Calculated properties

Crystal & Space group & System & Method & Remark & Result \\
\hline
gas-phase reaction Ta(N(CH3)2)5 + SiH3OH → Ta(N(CH3)2)4(OSiH3) + HN(CH3)2 & - & second reactant: a molecular model of a lone silanol, in its smallest model; surface modeled: silica & r²SCAN-D4//ωB97X-D3(BJ) & not checked against measurements & ΔH$_{rxn}$ at 298 K -82.1 kJ mol⁻¹ \\
orthorhombic Hf$_{0.5}$Zr$_{0.5}$O$_{2}$(100)/amorphous SiO$_{2}$ stack & - & Zr atom (bonded to 6 O at 1.97 to 2.23 Å; 2.4 Å from the defect's centre; 3.8 Å into the orthorhombic Hf0.5Zr0.5O2 from the interface) at an O vacancy (charge +2; 5.9 Å into the orthorhombic Hf0.5Zr0.5O2 from the interface) in a stack & HSE06 ΔSCF & atoms' shifts narrowly missed their lab check; one small model of the interface; the alloy is an ordered stand-in & Zr 3d BE shift with respect to the mean line of pristine o-Hf$_{0.5}$Zr$_{0.5}$O$_{2}$ 0.31 eV \\
CuAu-I ordered In$_{0.5}$Ga$_{0.5}$As & P$\bar{4}$m2 & Au atom occupying a Ga lattice site (Au$_{Ga}$), net spin 0 μB at charge 0 and 1 μB at charge -1 & HISS + one-dimensional multiphonon theory with HSE06 coupling & the spin is unsure; from an extrapolated curve; other routes probably dominate; depends on where the coupling is taken; such values missed their lab check badly, and real capture can be far faster & hole capture cross section by direct multiphonon emission at 300 K for the defect in charge state -1 8.9e-20 cm² \\
amorphous In-Ga-Zn oxide (In:Ga:Zn = 3:1:1) & - & In atom (neighbours O at 2.10, 2.14, 2.17, 2.19, 2.35 and 2.43 Å; nearest metal Ga at 2.87 Å; 2.62 Å from the defect) at interstitial H (charge +1; as a hydroxyl; nearest metals Zn at 2.3 Å, In at 2.6 Å, In at 2.6 Å, In at 2.6 Å and In at 3.0 Å) & r²SCAN & such values missed their lab check, which had only other elements; a learned potential made the glass; the structure isn't a minimum in HSE06; includes a lasting rearrangement of the glass & QCC C_Q for In-115 -237 MHz; electric field gradient asymmetry parameter 0.70 \\
clean Ru(0001) & - & ordered monolayer of the carboxylic acid C19H38O2 (R-COOH → RCOO* + ½ H2, R = octadecyl), 3.97 molecules per nm², 1 per cell & rev-vdW-DF2 & this kind of calculation missed its lab check; such tilts were far too large & chain tilt angle from the surface normal 47 ° \\
Mo(CO)6 adsorbed on Si-terminated tetragonal MoSi2(112) precovered with 3.6 N(CH3)2 per nm² & - & 1.65 nm² cell & RPBE//rev-vdW-DF2 & the same calculation in rev-vdW-DF2 missed its lab check on clean surfaces; an adsorbed state may be short-lived; it binds differently on the clean surface & adsorption energy relative to that on the clean surface (positive = destabilized) -0.72 eV \\
the reaction 1/2 [CoCl2]2(g) + 2/3 SiH3CH3(g) → Co(s) + 2/3 SiCl3CH3(g) + H2(g) & - & - & rev-vdW-DF2 & this method missed its lab check, putting depositions too far uphill & reaction energy without zero-point or thermal corrections -2.47 eV; ΔG$_{rxn}$ (200 °C, each gas at 1 bar) -2.52 eV; ΔG$_{rxn}$ (300 °C, each gas at 1 bar) -2.52 eV; ΔG$_{rxn}$ (400 °C, each gas at 1 bar) -2.53 eV \\
amorphous In-Zn oxide (In:Zn = 1:3) & - & O atom (bonded to 1 In and 3 Zn; 3.01 Å from the defect) at an O vacancy (charge +2; the missing O was bonded to 2 In and 1 Zn; nearest metals In at 2.4 Å, In at 2.4 Å, Zn at 2.7 Å, Zn at 3.0 Å and Zn at 3.4 Å) & LAK on r²SCAN geometries & such values missed their lab check; a learned potential made the glass & electric quadrupole coupling constant C_Q of the O-17 nucleus 2.35 MHz \\